phosphosilicate glass with one P to eight Si (modelled as Si32P4O74), one Cl2 molecule, at one cell's bottleneck, in a ring of 8 Si, 1 P and 9 O atoms, centred 2.17 Å from the nearest atom of the undisturbed glass, closest contact Cl to O 2.72 Å
functional: r²SCAN+rVV10
remark: the glass is a bond-switching model
length of the hop over the barrier: 1.9 Å
largest net move of an atom of the glass in the hop over the barrier: 1.1 Å
barrier of that single hop from its shallower side (at coarser settings): 0.25 eV
barrier of that single hop from its deeper side (at coarser settings): 0.46 eV

normal-density amorphous SiO$_2$ generated by bond switching, one CO2 molecule, at one cell's bottleneck, in a ring of 8 Si and 8 O atoms, centred 2.42 Å from the nearest atom of the undisturbed glass, closest contact O to O 2.63 Å
functional: r²SCAN+rVV10
remark: the glass is a bond-switching model
length of the hop over the barrier: 2.2 Å
largest net move of an atom of the glass in the hop over the barrier: 0.1 Å
barrier of that single hop from its shallower side (at coarser settings): 0.18 eV
barrier of that single hop from its deeper side (at coarser settings): 0.40 eV

hybrid organosilica glass (SiCOH) with CH$_2$ substituted for one in four bridging oxygens (simulation cell Si$_{32}$C$_{16}$O$_{48}$H$_{32}$), one HF molecule, at one cell's bottleneck, centred 2.26 Å from the nearest atom of the undisturbed glass, closest contact H to H 1.99 Å
functional: r²SCAN+rVV10
remark: the glass is a bond-switching model
length of the hop over the barrier: 3.2 Å
largest net move of an atom of the glass in the hop over the barrier: 0.5 Å
barrier of that single hop from its shallower side (at coarser settings): 0.18 eV
barrier of that single hop from its deeper side (at coarser settings): 0.25 eV

porous low-k organosilicate glass (SiCOH) with two methyl groups per three Si atoms (simulated as Si$_{27}$C$_{18}$O$_{45}$H$_{54}$), one Ar atom, at one cell's bottleneck, centred 2.87 Å from the nearest atom of the undisturbed glass, closest contact Ar to H 2.98 Å
functional: r²SCAN+rVV10
remark: the glass is a bond-switching model; the top is approximate, as no saddle converged
length of the hop over the barrier: 3.0 Å
largest net move of an atom of the glass in the hop over the barrier: 0.2 Å
barrier of that single hop from its shallower side (at coarser settings): 0.01 eV
barrier of that single hop from its deeper side (at coarser settings): 0.07 eV

BPSG with an atomic ratio B:P:Si = 3:2:14 (modeled as Si$_{28}$B$_6$P$_4$O$_{75}$), one Kr atom, at one cell's bottleneck, in a ring of 5 Si, 1 B, 1 P and 7 O atoms, centred 2.05 Å from the nearest atom of the undisturbed glass, closest contact Kr to O 2.66 Å
functional: r²SCAN+rVV10
remark: the glass is a bond-switching model
length of the hop over the barrier: 5.0 Å
largest net move of an atom of the glass in the hop over the barrier: 0.6 Å
barrier of that single hop from its shallower side (at coarser settings): 0.76 eV
barrier of that single hop from its deeper side (at coarser settings): 1.65 eV